Formula  Space group  System  Method  Remark  Result
LaGaO  P4/nmm  -  DFT (PBEsol)  -  electronic DOS in a window of about ±0.2 eV centered on the Fermi energy 0.565 states/eV per atom
B3 Cr2  Cmcm, No. 63  +1% uniaxial strain along [010], other dimensions held  BEEF-vdW  -  electronic DOS in a window of about ±0.2 eV centered on the Fermi energy 0.664 states/eV per atom; E_strain 1.323 meV per atom; σ_uniaxial (tensile > 0) 5.840 GPa
Co6 Rh1  C2/m, No. 12  -  DFT (PBEsol)  -  enthalpy of formation 0.05 eV atom⁻¹
Ge1 Pt1 Si1 V1  P4mm, No. 99  -  PET-OMat-S (machine-learned potential)  -  lowest ω_opt(Γ) (< 0 if imaginary) 118.6 cm⁻¹
N2 Zn1  C2/m, No. 12  on the lattice of HgN2  hybrid DFT (HSE06)  -  calculated minimum direct band gap 1.209 eV
RuCu3Al3  R3m  +2% uniaxial strain along [11-20], other dimensions held  hybrid DFT (HSE06)  -  electronic DOS in a window of about ±0.2 eV centered on the Fermi energy 0.363 states/eV per atom; E_strain 3.378 meV per atom; σ_uniaxial (tensile > 0) 3.711 GPa
MgLi2TiS4  I-42m  -  MACE-MPA-0 (machine-learned potential)  without LO-TO splitting  highest-frequency Γ mode without LO–TO splitting 406 cm⁻¹
Ge2 Ni2 Pt1 W1  P4mm, No. 99  -  HISS  -  electronic DOS in a window of about ±0.2 eV centered on the Fermi energy 0.353 states/eV per atom
Co1 Ir1 Ni1 V1  Pmmm, No. 47  -  MACE-MPA-0 (machine-learned potential)  -  lowest ω_opt(Γ) (< 0 if imaginary) 154.6 cm⁻¹
Ag1 Ga2 In1 Sc4  R-3m, No. 166  at 8 GPa  DFT (PBEsol)  -  electronic DOS in a window of about ±0.2 eV centered on the Fermi energy 0.846 states/eV per atom
C14H8Se2  P21/c, No. 14  +2% biaxial strain in the (100) plane  r2SCAN+D3(BJ)  doubtful  me* 2.25 m_e
Li1 Na1 Te2 Zn1  P3m1, No. 156  -1.5% biaxial strain in the (0001) plane  hybrid DFT (HSE06)  -  calculated Eg 1.86 eV
Ni7 Re1  Fm-3m, No. 225  -  DFT (PBEsol)  -  mean atomic volume 10.9 Å^3/atom
Hf1 N4 V1 Zr2  C2, No. 5  spins alternating (110) planes  hybrid DFT (HSE06)  -  calculated Eg 0.00 eV
Ag1 Ba1 Bi1 Sr1  F-43m, No. 216  +2% biaxial strain in the (111) plane  DFT (r2SCAN)  -  mean atomic volume 35.8 Å^3/atom
As1 Sc4 Se3  Cmmm, No. 65  -1.5% uniaxial strain along [010]  DFT (r2SCAN)  -  electronic DOS in a window of about ±0.2 eV centered on the Fermi energy 0.484 states/eV per atom; E_strain 2.941 meV per atom; σ_uniaxial (tensile > 0) -3.054 GPa